First-principles data

At the r2SCAN level, hydrogen interstitial close to the amorphous HfO2/amorphous SiO2 interface (4.0 Å from interface 2 in a-SiO2, bonded to 1 O for q = +1 and to 1 Si for q = -1) (remark: one site in one model; shallow levels aren't counted; includes a wider rearrangement of the stack; its depth differs with its charge) shows an equilibrium charge state for EF = E_VBM of a-HfO2 of 1 e and a stable charge state at the CBM of amorphous HfO2 of -1 e.

According to r2SCAN, O vacancy near the amorphous HfO2/amorphous Al2O3 interface (interface 2, depth 3.1 Å into a-Al2O3, 3 aluminum neighbors) (remark: one site in one model; shallow levels aren't counted; the defect moves or rebonds away from this site; a lower structure may be missing) has an equilibrium charge state for EF = E_VBM of a-HfO2 of 2 e and a stable charge state at the CBM of amorphous HfO2 of 0.00 e.